{"formula": "SrSnTi2O6", "sg": "P4/mmm", "case": "at 4 GPa", "xc": "hybrid DFT (HSE06)", "theoretical minimum direct band gap [eV]": 2.645}
{"formula": "MoMgCd2O6", "sg": "I4/m", "xc": "DFT (LDA)", "remark": "doubtful", "hole effective mass (harmonic mean over directions) [m_e]": 3.874}
{"formula": "TiTaN2", "sg": "P-6", "case": "-0.75% biaxial strain parallel to (0001)", "xc": "DFT-PBEsol", "strain component in the direction normal to (0001) [%]": 0.325}
{"formula": "CuAg", "sg": "P4/mmm", "case": "-3% axial strain in the [001] direction", "xc": "DFT (r2SCAN)", "calculated density [g/cm³]": 9.887, "mean nearest-neighbour (NN) spacing [Å]": 2.696, "shortest Ag nearest-neighbour distance [Å]": 2.696, "maximum first-shell Ag–neighbour separation r_max [Å]": 2.812, "⟨ε_⊥⟩ [%]": 1.358, "expt.": "unstrained CuAg (amorphous): density = 9.75 g/cm³ (metallic glass)"}